First-principles data

Q: What does DFT (r2SCAN) give for Ru₃Co (Pmmn)?
A: The largest atom-resolved magnetic moment is 1.44 μ_B, the net magnetization is 0.00 T and the modulus of the electron spin polarization P(EF) is 0.00 %.

Q: What does DFT (r2SCAN) give for MoV₃ (Fm-3m)?
A: The largest atom-resolved magnetic moment is 0.95 μ_B, the net magnetization is 0.00 T, the modulus of the electron spin polarization P(EF) is 0.00 % and the energy gain of the FM state over the most stable alternative spin configuration is -14 meV per magnetic atom.

Q: What does DFT (r2SCAN) give for TiAmSr₂O₆ (P4/mmm)?
A: The largest atom-resolved magnetic moment is 4.36 μ_B and the net magnetization is 0.00 T.

Task: estimate the DFT (r2SCAN) result for AlFe₃Mg₂ (R-3m).
Answer: largest atom-resolved magnetic moment 2.69 μ_B, net magnetization 0.00 T, modulus of the electron spin polarization P(EF) 0.00 % and energy gain of the FM state over the most stable alternative spin configuration -47 meV per magnetic atom

Q: What does DFT (r2SCAN) give for RhMnSi (Pnma)?
A: The largest atom-resolved magnetic moment is 3.76 μ_B, the net magnetization is 1.07 T, the modulus of the electron spin polarization P(EF) is 7 % and the energy gain of the FM state over the most stable alternative spin configuration is 4 meV per magnetic atom.

Task: estimate the DFT (r2SCAN) result for IrOs₃Hf₄ (Im-3m) (remark: the magnetic order is undecided).
Answer: largest atom-resolved magnetic moment 0.08 μ_B, net magnetization 0.01 T, modulus of the electron spin polarization P(EF) 3 % and energy gain of the FM state over the most stable alternative spin configuration 0.0 meV per magnetic atom

Task: estimate the DFT (r2SCAN) result for CoHfGe (Pnma).
Answer: largest atom-resolved magnetic moment 1.01 μ_B, net magnetization 0.24 T, modulus of the electron spin polarization P(EF) 18 % and energy gain of the FM state over the most stable alternative spin configuration 9 meV per magnetic atom

Task: estimate the DFT (r2SCAN) result for In₂Hf₆N (Fm-3m) (remark: the magnetic order is undecided).
Answer: largest atom-resolved magnetic moment 0.04 μ_B, net magnetization 0.05 T, modulus of the electron spin polarization P(EF) 33 % and energy gain of the FM state over the most stable alternative spin configuration 1 meV per magnetic atom

Q: What does r2SCAN+U give for inverse spinel Ga₂FeO₄ (Imma)?
A: The largest atom-resolved magnetic moment is 3.44 μ_B, the net magnetization is 0.00 T and the energy gain of the FM state over the most stable alternative spin configuration is -22 meV per magnetic atom.

Q: What does DFT (r2SCAN) give for Ti2Mo (I4/mmm) (remark: the magnetic order is undecided)?
A: The largest atom-resolved magnetic moment is 0.36 μ_B, the net magnetization is 0.21 T, the modulus of the electron spin polarization P(EF) is 8 % and the energy gain of the FM state over the most stable alternative spin configuration is 3 meV per magnetic atom.

Q: What does DFT (r2SCAN) give for InPa (P4/mmm) (remark: the magnetic order is undecided)?
A: The largest atom-resolved magnetic moment is 0.93 μ_B, the net magnetization is 0.27 T, the modulus of the electron spin polarization P(EF) is 38 % and the energy gain of the FM state over the most stable alternative spin configuration is 0.0 meV per magnetic atom.

Task: estimate the DFT (r2SCAN) result for Cu₃CoMg₄ (Pmm2).
Answer: largest atom-resolved magnetic moment 1.71 μ_B, net magnetization 0.15 T, modulus of the electron spin polarization P(EF) 4 % and energy gain of the FM state over the most stable alternative spin configuration 5 meV per magnetic atom

Q: What does DFT (r2SCAN) give for NpDy₆O₁₂ (R-3) (remark: 4f moments left out; the magnetic order is undecided)?
A: The largest atom-resolved magnetic moment is 1.02 μ_B, the net magnetization is 0.04 T and the energy gain of the FM state over the most stable alternative spin configuration is 0.0 meV per magnetic atom.

Task: estimate the DFT (r2SCAN) result for Zn₄Ni₁₅Fe (P4/mmm).
Answer: largest atom-resolved magnetic moment 3.14 μ_B, net magnetization 0.57 T, modulus of the electron spin polarization P(EF) 48 % and energy gain of the FM state over the most stable alternative spin configuration 7 meV per magnetic atom

Q: What does r2SCAN+U give for Fe₃MnCa₄O₁₀ (P2₁/c) (remark: the magnetic order is undecided)?
A: The largest atom-resolved magnetic moment is 3.86 μ_B and the energy gain of the FM state over the most stable alternative spin configuration is -160 meV per magnetic atom.

Q: What does r2SCAN+U give for Cu2O3 (R-3c)?
A: The largest atom-resolved magnetic moment is 0.88 μ_B, the net magnetization is 0.00 T and the energy gain of the FM state over the most stable alternative spin configuration is -99 meV per magnetic atom.

Q: What does DFT (r2SCAN) give for Os₂La₅O₁₂ (C2/m)?
A: The largest atom-resolved magnetic moment is 0.69 μ_B, the net magnetization is 0.00 T and the energy gain of the FM state over the most stable alternative spin configuration is -36 meV per magnetic atom.

Task: estimate the r2SCAN+U result for CrMgBaF₇ (P2₁/c) (remark: the magnetic order is undecided).
Answer: largest atom-resolved magnetic moment 2.37 μ_B, net magnetization 0.27 T and energy gain of the FM state over the most stable alternative spin configuration 0.0 meV per magnetic atom

Q: What does r2SCAN+U give for PtMnDy₂O₆ (P2₁/c) (remark: 4f moments left out)?
A: The largest atom-resolved magnetic moment is 4.08 μ_B, the net magnetization is 0.00 T and the energy gain of the FM state over the most stable alternative spin configuration is -21 meV per magnetic atom.

Task: estimate the DFT (r2SCAN) result for Fe₂Tm₃Ge₃ (Cmcm) (remark: 4f moments left out).
Answer: largest atom-resolved magnetic moment 2.55 μ_B, net magnetization 0.00 T, modulus of the electron spin polarization P(EF) 0.00 % and energy gain of the FM state over the most stable alternative spin configuration -57 meV per magnetic atom

Task: estimate the DFT (r2SCAN) result for Eu₂SbI (R-3m).
Answer: largest atom-resolved magnetic moment 6.93 μ_B, net magnetization 0.00 T and energy gain of the FM state over the most stable alternative spin configuration -4 meV per magnetic atom

Q: What does DFT (r2SCAN) give for FeMn₃ (P4/mmm)?
A: The largest atom-resolved magnetic moment is 3.78 μ_B, the net magnetization is 1.10 T, the modulus of the electron spin polarization P(EF) is 76 % and the energy gain of the FM state over the most stable alternative spin configuration is -156 meV per magnetic atom.

Task: estimate the r2SCAN+U result for V₂ScO₆ (P2₁) (remark: the magnetic order is undecided).
Answer: largest atom-resolved magnetic moment 0.79 μ_B, net magnetization 0.12 T and energy gain of the FM state over the most stable alternative spin configuration 0.0 meV per magnetic atom

Task: estimate the DFT (r2SCAN) result for FeZn7 (Fm-3m).
Answer: largest atom-resolved magnetic moment 2.73 μ_B, net magnetization 0.27 T, modulus of the electron spin polarization P(EF) 1 % and energy gain of the FM state over the most stable alternative spin configuration 13 meV per magnetic atom